{"compound": "amorphous In-Ga-Zn oxide (In:Ga:Zn = 2:2:1)", "system": "In atom (bonded to 5 O at 2.00 to 2.29 Å), defect-free, quenched sample 7", "method": "r2SCAN with semicore states", "remark": "such values missed their lab check, which had only other elements; a learned potential made the glass", "¹¹⁵In NMR quadrupolar coupling parameter C_Q [MHz]": -422}
{"compound": "low-density amorphous InGaZnO₄ (5.53 g/cm³)", "system": "O atom (bonded to 3 Ga; 3.97 Å from the defect) at an O vacancy (charge 0; the missing O was bonded to 1 Ga and 2 Zn; nearest metals Zn at 1.7 Å, Ga at 1.9 Å, Zn at 2.5 Å, Zn at 3.3 Å and Ga at 3.8 Å)", "method": "HSE06 on r2SCAN geometries", "remark": "such values missed their lab check; a learned potential made the glass; it may ionize in a larger cell", "C_Q(¹⁷O) [MHz]": 4.66}
{"compound": "bare CoSi2(111), ending in a Si-Co-Si trilayer", "system": "intact adsorbed ZrCp(NMe2)3, coverage 0.91 per nm²", "method": "r2SCAN on r2SCAN+rVV10 geometries", "work function of the adsorbate-covered surface [eV]": 3.28}
{"compound": "the reaction BBr3* → BBr2* + Br* on Mo(111)", "method": "rev-vdW-DF2", "remark": "a reactant or product has no intact minimum", "transition-state B–Br bond length for the bond being broken [Å]": 2.37, "imaginary frequency of the transition state (magnitude, rigid slab) [cm⁻¹]": 55, "q_ads(TS), net Bader charge [e]": -1.00, "ZPE correction to the forward barrier [eV]": -0.01}
{"compound": "amorphous Ga-Zn oxide (Ga:Zn = 1:5)", "system": "Ga atom (bonded to 4 O at 1.81 to 1.93 Å), defect-free, quenched sample 2", "method": "LAK on r2SCAN geometries", "remark": "such values missed their lab check; a learned potential made the glass", "NQCC C_Q for Ga-71 [MHz]": -15.3}
{"compound": "the gas-phase dissociative electron attachment e⁻ + BF(OH)2 → B(OH)2⁻ + F", "method": "r2SCAN-D4//ωB97X-D3(BJ)", "remark": "not checked against measurements", "thermodynamic threshold (T = 0 K) [eV]": 6.77}
{"compound": "Pt₃Ti", "space_group": "Pm3̄m, #221", "system": "(001) APB, with a shift of 1/2[110]", "method": "r2SCAN", "remark": "rough", "excess volume per unit fault area, ΔV/A [Å]": 0.05}
{"compound": "rupture of the Si–N linkage of Si(NH₂)₃-NH₂, a molecular model of silicon nitride, by HF together with HCl in aqueous medium", "system": "3 further explicit waters, etchant at 1 mol/L, its parts already together, an alternative to the lowest path found, associative path", "method": "ωB97M-V/SMD//B3LYP-D4", "remark": "this method missed its lab check; ωB97M-V's Si-N barriers are far below those from measured etch rates", "Gibbs free energy barrier at 25 °C (largest rise from the reactants or any preceding minimum) [kJ/mol]": 41.3}
{"compound": "clean Co(0001)", "system": "C atom (bonded to 3 H and C) of intact adsorbed EtSH, coverage 1.19 per nm²", "method": "r2SCAN ΔSCF on r2SCAN+rVV10 geometries", "remark": "its lab check passed, but had no case like this; at best metastable, as a reacted form is lower; the hole is probably overscreened in this small cell", "C 1s core-level binding energy relative to E_F (calibrated against one experimental peak) [eV]": 285.37}
{"compound": "bare Cu(111)", "system": "tetrakis(dimethylamido)hafnium adsorbed on a full inhibitor layer of 3-hexyne (bound by hexyne → C6H9* + ½ H2; 2.7 per nm²), 1.48 nm² cell", "method": "r2SCAN+rVV10", "remark": "not checked against measurements", "adsorption energy of the intact molecule, negative when bound [eV]": -0.69}
{"compound": "La5RuPb3", "space_group": "P63/mcm", "system": "r2SCAN structure", "method": "r2SCAN + spin-orbit coupling + Boltzmann transport with a constant relaxation time", "remark": "the same calculation in r2SCAN missed its lab check on Hall coefficients for a constant mean free path; the mean Hall coefficient's sign depends on the scattering that is assumed; so anisotropic that a polycrystal's value can lie far from the mean", "low-field ordinary Hall constant at 295 K for a field applied along the a direction (positive if hole-like) [×10⁻¹⁰ m³/C]": -6.74, "295 K low-field ordinary Hall coefficient (B along c, electrons negative, holes positive) [×10⁻¹⁰ m³/C]": -18.9, "ordinary ⟨R_H⟩ (295 K, B → 0, orientation average) [×10⁻¹⁰ m³/C]": -10.8}
{"compound": "(101) surface of α-cristobalite SiO₂ with a single-silanol density of 4.9 nm⁻²", "system": "etch step (*O)3Si(OCH3) + HCl(g) → (*O)2SiCl(OCH3) + *OH (HCl breaking the Si-O back bond), 1.63 nm² cell", "method": "HSE06-D3(BJ)//r2SCAN+rVV10 with a ωB97M-V cluster correction", "remark": "r2SCAN+rVV10 missed its lab check on barriers", "reaction barrier measured from the adsorbed initial state [eV]": 1.60, "E_TS (relative to separated reactants) [eV]": 1.21, "reverse barrier [eV]": 0.35}
{"compound": "BaZrO₃ with the perovskite structure", "system": "(111) film at -2% biaxial strain, space group P-1", "method": "PBEsol", "remark": "not checked against measurements", "softest optical mode frequency at Γ (20 atoms per cell, LO-TO splitting not included) [cm⁻¹]": 34, "Gamma-point frequency of the top optical branch (20-atom cell, nonanalytic term omitted) [cm⁻¹]": 810}
{"compound": "C2/m β-Ga₂O₃ as a free-standing (100) film of 6 cation layers", "system": "indexed on a 12.2 × 3.0 × 5.8 Å cell, 2×1 cell, bare", "method": "r2SCAN+rVV10", "remark": "not checked against measurements; the k-mesh can miss a band edge", "electron affinity (EA) based on the bulk conduction band edge, averaged over the top and bottom surfaces [eV]": 4.38}
{"compound": "Si(100)-(2×1):F with one F on each dimer atom", "system": "etch step (*Si)2(*SiF)Si• + CCl4(g) → (*Si)2(*SiF)SiCl + CCl3(g) (the dangling bond taking Cl from CCl4), 1.18 nm² cell", "method": "rev-vdW-DF2//r2SCAN+rVV10", "remark": "not checked against measurements", "reactant adsorption energy before reaction (negative means binding) [eV]": -0.40, "ΔE (separated reactants → separated products) [eV]": -1.16, "ΔE_rxn (separated reactants → adsorbed products, before desorption) [eV]": -1.37, "energy of the desorbed gaseous product relative to its adsorbed state [eV]": 0.20}
{"compound": "polar o-Hf₀.₅Zr₀.₅O₂ with 6.25% of the cations replaced by Cd and 3.12% of the O sites left vacant as compensation", "system": "stress-free, one quasi-random Hf15Zr15Cd2O62 cell", "method": "r2SCAN+rVV10", "average clamped static dielectric constant": 22.5, "ε_a at fixed strain (static, long axis)": 20.0, "ε_b at fixed strain (static)": 23.2, "ε_cc(0) at fixed strain, c being the polar axis": 24.2}
{"compound": "Ge-doped monoclinic ZrO₂ (P21/c) with 6.25% of cation sites substituted", "system": "clamped to the polar phase's (111) plane at +3% biaxial strain, in its own lowest orientation, one quasi-random Zr30Ge2O64 cell", "method": "PBEsol", "remark": "not checked against measurements", "average clamped static dielectric constant": 22.3, "static ε^S_33 in the film frame, long axis at ~55° and twofold axis at ~55° to the film normal, normal within the obtuse monoclinic angle": 22.0, "⟨ε_∞⟩": 5.42, "lowest principal static dielectric constant at constant strain": 18.0, "median principal value of the static relative permittivity tensor, constant strain": 23.3, "largest eigenvalue of the static dielectric tensor at fixed strain": 25.6}
{"compound": "Al₀.₆₇Sc₀.₃₃N:La (4.17 cat%), layered hexagonal structure with the layers fixed flat", "system": "stress-free, one quasi-random Al30Sc16La2N48 cell", "method": "HSE06 on r2SCAN+rVV10 geometries", "remark": "not checked against measurements", "valence-band maximum relative to that of the wurtzite phase, aligned at the anions [eV]": 0.96, "lowest unoccupied level relative to that of the wurtzite phase, aligned at the anions [eV]": -0.68}
{"compound": "Ta(NH3)Cp(CO)2 adsorbed on N-terminated ε-TaN(10-11)", "method": "rev-vdW-DF2", "remark": "this method missed its lab check; a bond is so stretched that an adsorbate may be little more than its pieces; a pose with a barely broken bond is lower; some starts fell apart, so it may be short-lived", "formation energy E_f with respect to solid tantalum and gaseous CH₄, H₂O, NH₃ and H₂ [eV]": 4.14}
{"compound": "TaSi₂", "space_group": "P6₂22, #180", "system": "Ta self-interstitial, Ta-Si dumbbell on Si's site, oriented about ⟨1-22⟩", "method": "r2SCAN + dilute-defect thermodynamics", "remark": "not checked against measurements", "apparent activation energy of defect formation at 300 °C in the perfectly stoichiometric compound [eV]": 6.93, "apparent defect formation energy at 300 °C, 0.2 at.% excess Si [eV]": 8.93, "apparent defect formation energy at 300 °C, 0.2 at.% excess Ta [eV]": 4.67}
{"compound": "amorphous HfO₂ with 6.7 OH/nm²", "system": "reaction O-H* + Hf(OtBu)4 → O-Hf(OtBu)3* + tBuOH (Hf(OtBu)4 = tetrakis(tert-butoxo)hafnium) at a full inhibitor layer of aniline (bound by aniline + OH* → C6H6N* + H2O; 4.2 per nm²), 1.19 nm² cell, gas at 10 Pa", "method": "transition-state theory on HSE06-D3(BJ)//r2SCAN+rVV10", "remark": "not checked against measurements; a surface atom is drawn up, over an unknown barrier; an unconfirmed saddle; crowded by its periodic images; one patch of a glass that a learned potential made; the separated products may be too high; with estimated vibrations", "log10 of the net turnover frequency in s⁻¹ at 150 °C, neglecting competing reactions": -26.9, "log10 of the net turnover frequency in s⁻¹ at 250 °C, neglecting competing reactions": -23.3, "log10 of the net turnover frequency in s⁻¹ at 350 °C, neglecting competing reactions": -20.9}
{"compound": "amorphous mixed oxide of indium, gallium and zinc in the atomic proportions 2:1:3", "system": "Zn atom (neighbours O at 1.90, 1.94 and 2.09 Å; H at 1.70 Å; nearest metal In at 3.04 Å; 1.7 Å from the defect) at an O vacancy holding one H (charge 0; as H on metal; the missing O was bonded to 2 In and 1 Zn; nearest metals Zn at 1.8 Å, In at 2.1 Å, In at 2.3 Å, In at 3.4 Å and Zn at 3.4 Å)", "method": "LAK on r2SCAN geometries", "remark": "a learned potential made the glass; it may ionize in a larger cell; this form is never the stable one in HSE06", "s-projected atomic spin population (PAW sphere) [electrons]": 0.010, "l = 1 projected spin population in the atom's PAW augmentation sphere [electrons]": 0.012, "d contribution to the atomic spin moment inside the PAW sphere [electrons]": 0.004}
{"compound": "polar dissociation of HSCH₂CH₂SH(g) to CH₂SH⁺ + CH₂SH⁻ by electron collision", "system": "parent molecule: 1,2-ethanedithiol", "method": "r2SCAN-D4//ωB97X-D3(BJ)", "remark": "not checked against measurements", "thermodynamic threshold (T = 0 K) [eV]": 10.22}
{"compound": "free pair of neutral zirconium and mercury atoms", "system": "lowest electronic state found, relative to the separate atoms", "method": "scalar-relativistic CCSD(T)", "remark": "not checked against measurements", "pair potential V(r) at r = 1.5 Å [eV]": 34.86, "pair potential V(r) at r = 1.6 Å [eV]": 24.04, "pair potential V(r) at r = 1.8 Å [eV]": 11.52, "pair potential V(r) at r = 2 Å [eV]": 5.446, "pair potential V(r) at r = 2.2 Å [eV]": 2.468, "pair potential V(r) at r = 2.4 Å [eV]": 1.064}